Calculated properties

Crystal	Space group	System	Method	Remark	Result
orthorhombic CsCuS4	P212121, no. 19	F_S, 4a site at (0.18, 0.9, 0.1)	hybrid DFT (HSE06)	-	charge-state transition level (+/0) referenced to the VBM 0.31 eV; charge-state transition level (+/0) under the CBM 2.54 eV; charge-state transition level (0/−) referenced to the VBM 1.29 eV; charge-state transition level (0/−) under the CBM 1.56 eV
tetragonal Si2BAs(101) surface	I-42d, no. 122	outermost layer a half-occupied layer of Si, subsurface As, from the bulk band edges	DFT (r2SCAN)	-	ionization potential (IP) 4.9 eV
tetragonal AgCuAl2Te4	I-4, no. 82	v_Cu	r2SCAN+rVV10 with HSE06 band edges	-	charge-state transition level (0/−) referenced to the VBM 0.08 eV; charge-state transition level (0/−) under the CBM 2.04 eV
Cu2O	Pn-3m	Cl on O's site next to Zn on Cu's site	hybrid DFT (HSE06)	the host may rearrange around Cl_O–Zn_Cu(-2)	defect magnetic moment μ in the q = -2 state 0 μB